DFT results

When Ba2FeNbO6 (P4/mmm) (+2% uniaxial strain along [100]) is calculated with CHGNet 0.3.0 (machine-learned potential) (remark: not the ground state), the volume is 14.1 Å³ per atom.
When cobalt nickel silicide (CoNi₃Si₈) (P4/mmm, No. 123) is calculated with PBEsol, the volume is 12.8 Å³ per atom.
When Zn3S2Se (P3m1) (+4.5% biaxial strain in the (0001) plane) is calculated with r²SCAN, the volume is 21.9 Å³ per atom.
When LiPN₂ (I-42d, No. 122) ((001)-plane biaxial strain: -1.5%) is calculated with PBE (remark: without LO-TO splitting), the highest zone-center phonon is 1022 cm⁻¹.
When tin lead selenide (SnPbSe₂) (R-3m, No. 166) ((10-10)-plane biaxial strain: -2.4%) is calculated with PET-MAD-S 1.6 (machine-learned potential), the energy relative to the unstrained cell is 7.034 meV/atom and the mean in-plane stress, positive in tension is -1.681 GPa.
When CsCaHfNbO₆ (F-43m, No. 216) is calculated with r²SCAN, the calculated band gap is 2.94 eV.
When a 2D slab of niobium diselenide (uniaxial strain of +3% parallel to the shortest primitive vector, no Poisson relaxation) is calculated with r²SCAN, the work function is 5.06 eV.
When intermetallic WCu (P4/mmm, No. 123) is calculated with PBEsol, the density of states within about 0.2 eV of the Fermi level is 0.798 states/eV per atom and the mean Fermi velocity is 4.823 10⁵ m/s.
We ran PBE on MnNiGaSn (F-43m) and found that its lattice constant a is 6.376 Å, its density is 7.740 g/cm³ and its mean distance to the nearest neighbour is 2.761 Å.
When Pb3ZrNb2O9 (Pm) is calculated with PBE, the density is 8.203 g/cm³, the mean distance to the nearest neighbour is 2.153 Å, the lattice constant a is 5.901 Å, the lattice constant b is 4.122 Å, the lattice constant c is 9.163 Å and the β of the conventional cell is 108.7 °.
We ran PBE on scandium niobium sulfide (ScNbS₄) (P-6m2, No. 187) and found that its density of states within about 0.2 eV of the Fermi level is 0.615 states/eV per atom.
When TiWCSi (R3m) is calculated with PET-OMat-S (machine-learned potential), the lowest optical phonon at the zone centre (negative if imaginary) is 123.7 cm⁻¹.
We ran SevenNet-0 (machine-learned potential) on MgIn3 (Cmmm) (remark: doubtful: it relaxed to a cell whose proportions differ from the given one's by over 8%; without LO-TO splitting) and found that its highest zone-center phonon is 157 cm⁻¹.
When scandium oxide (P-3m1, No. 164) is calculated with r²SCAN, the lowest optical phonon at the zone centre (negative if imaginary) is 189.2 cm⁻¹.
When ZrTi₃Si₃Ge (Pm, No. 6) is calculated with MACE-MPA-0 (machine-learned potential) (remark: without LO-TO splitting), the highest zone-center phonon is 390 cm⁻¹.
When Cu2ZnTiS4 (I-42m) is calculated with r²SCAN (remark: without LO-TO splitting), the highest zone-center phonon is 411 cm⁻¹.